{"compound": "HfCoNiIn", "space_group": "F4̄3m", "method": "AM05", "remark": "doubtful: it includes the strain energy of another functional's geometry", "formation energy from the elements [eV per atom]": -0.34}
{"compound": "BeHfSi", "space_group": "P6₃/mmc", "method": "DFT (PBEsol)", "formation energy from the elements [eV per atom]": -0.70}
{"compound": "tristrontium dibismuthide", "space_group": "R3̄c", "method": "hybrid DFT (HSE06)", "formation energy from the elements [eV per atom]": -0.98}
{"compound": "CdAl₄SbP₃Se", "space_group": "Pm", "method": "DFT (PBEsol)", "formation energy from the elements [eV per atom]": -0.43}
{"compound": "Ta₂NbCN₂", "space_group": "P3m1", "method": "optB88-vdW", "remark": "doubtful: it includes the strain energy of another functional's geometry", "formation energy from the elements [eV per atom]": -1.17}
{"compound": "CaLaGaS₄", "space_group": "P2₁/m", "method": "SevenNet-l3i5 (machine-learned potential)", "formation energy from the elements [eV per atom]": -1.59}
{"compound": "Ta5Mn4Fe", "space_group": "P4/mmm", "method": "DFT (r2SCAN)", "formation energy from the elements [eV per atom]": -0.12}
{"compound": "Au₇In₂Ga₂", "space_group": "C2/m", "method": "BEEF-vdW", "remark": "doubtful: it relaxed to a cell whose proportions differ from the given one's by over 8%", "formation energy from the elements [eV per atom]": -0.12}
{"compound": "SrCu₃Si₂", "space_group": "P6₃/mmc", "method": "r2SCAN+D3(BJ)", "formation energy from the elements [eV per atom]": -0.24}
{"compound": "MgZn₂Sn₅O₈", "space_group": "Pmm2", "method": "DFT (r2SCAN)", "remark": "doubtful: it includes the strain energy of another functional's geometry", "formation energy from the elements [eV per atom]": -1.45}
{"compound": "KLaSSe", "space_group": "R3m", "method": "PET-MAD-S 1.6 (machine-learned potential)", "formation energy from the elements [eV per atom]": -2.19}
{"compound": "Sb₄TeSe₃Br₄", "space_group": "P3m1", "method": "DFT (LDA)", "formation energy from the elements [eV per atom]": -0.55}
{"compound": "C-type lanthana", "method": "PBEsol+D3", "formation energy from the elements [eV per atom]": -3.57, "expt.": "La2O3 (trigonal, P-3m1): formation enthalpy -1793 kJ/mol"}
{"compound": "CsCl-type LaTl", "method": "hybrid DFT (HSE06)", "remark": "doubtful: it includes the strain energy of another functional's geometry", "formation energy from the elements [eV per atom]": -0.55}
{"compound": "MgSb2F8", "space_group": "C2/m", "system": "sheet, 1 layer", "method": "r2SCAN+D3(BJ)", "formation energy from the elements [eV per atom]": -2.77}
{"compound": "InGaF6", "space_group": "R-3", "method": "DFT (LDA)", "remark": "doubtful: it includes the strain energy of another functional's geometry", "formation energy from the elements [eV per atom]": -2.75}